Simulation summary

crystal, case, functional, isotropic ¹⁴N hyperfine coupling a [MHz], axial ¹⁴N hyperfine coupling b (A∥ = a + 2b) [MHz], quadrupole coupling eQVzz/h of ¹⁴N [MHz], field-gradient asymmetry η, net spin on the atom (in its Voronoi cell) [electrons], net p spin on the atom (in its PAW sphere) [electrons]
wurtzite AlN, "Pd_Al center, charge +2, spin 1/2, about Cs symmetry, nucleus: N with 3 Al at 1.96 Å and 1 Pd at 2.00 Å, 2.0 Å from the atom with the most spin", HSE, 1.10, 2.23, 5.50, 0.06, 0.002, 0.001